{"compound": "Mn2Ni3Ga", "space_group": "C2/m, No. 12", "method": "r²SCAN", "cell volume per atom [Å³ per atom]": 12.2}